At the DFT-PBEsol level, Rh3Ir (space group Pm-3m) (+1.5% uniaxial strain along [001]) shows a lowest optical phonon at the zone centre (negative if imaginary) of 153.7 cm⁻¹.
According to DFT-r2SCAN, Ag3 Pd1 (space group No. 221) has a computed band gap of 0.00 eV.
According to HSEsol, Ag1 Pd1 Ti2 (space group No. 225) has a volume of 16.3 Å³/atom.
According to rev-vdW-DF2, Co1 Ti2 (space group No. 139) has a net moment of 0.06 μB/atom.